Computed values

2H-MoS2, N_{S}-Re_{Mo}, 2H structure with measured lattice constants, Cs-symmetric defect in charge state 0
functional: r²SCAN
bond length N-Re (at the defect): 2.014 Å
net spin moment: 0 μB